Simulation summary

With r2SCAN, we obtain for a tin-on-arsenic substitution in orthorhombic ordered YAs0.25Sb0.75 (Cmmm) (substituted fraction x = 1/4) a cell parameter a of 8.679 Å, a cell length b of 12.29 Å, a unit cell dimension c of 4.343 Å, a mean distance between the dopant and its 6 nearest neighbours of 3.089 Å and a change in average atomic volume of 1.223 %.

Calculations on tetragonal YB4 (P4/mbm) with r2SCAN yield a cell parameter a of 7.104 Å and a unit cell dimension c of 4.018 Å. In experiments on it, a = 7.086, c = 4.012 Å (tetragonal).

Calculations on a carbon-on-nitrogen substitution (site 1 of 4) in trigonal GaAl2N2P (P3m1) (6.25% C substitution) with r2SCAN yield a cell parameter a of 3.341 Å, a unit cell dimension c of 16.71 Å, a mean distance between the dopant and its 4 nearest neighbours of 1.970 Å and a change in average atomic volume of -0.415 %.

Calculations on Cu substituting for Zn in Mg3ZnO4 (C2/c) (1 in 4) with r2SCAN yield a cell parameter a of 10.27 Å, a cell length b of 5.996 Å, a unit cell dimension c of 5.147 Å, a mean distance between the dopant and its 6 nearest neighbours of 2.128 Å and a change in average atomic volume of -0.138 %.